Computed values

Task: estimate the MACE-MPA-0 (machine-learned potential) result for Ta8C5 in R-3m, rhombohedral.
Answer: C44 71.25 GPa, Poisson's ratio from the Hill-averaged bulk and shear moduli 0.331, polycrystalline longitudinal sound velocity 5.291 km/s, aggregate shear-wave velocity V_S 2.662 km/s and θ_D from elastic constants 378.0 K

Q: What does PET-OMat-S (machine-learned potential) give for CdZn3S3Se in P3m1, trigonal?
A: The C44 is 22.57 GPa.